Calculated properties

Within r2SCAN+rVV10, a single Mn adatom on Au(100) is found to have a shortest distance to an Au atom at the transition state of the lowest-barrier hop of 2.52 Å, a height above the topmost atom of the clean surface at the saddle point of the lowest-barrier hop of 1.94 Å, a Bader charge at the transition state for the most favourable hop of 0.79 e and a magnitude of the adatom's Hirshfeld spin moment at the transition state of the lowest-barrier hop of 5.06 μ_B.